| crystal | space group | case | method | total energy per atom referenced to zero strain [meV/atom] | mean in-plane stress σ_∥ (positive = tensile) [GPa] |
|---|---|---|---|---|---|
| AlGa3Te3Se | Cm, monoclinic | (001) plane strained biaxially by +1%, remaining dimensions unchanged | rev-vdW-DF2 | 1.453 | 0.883 |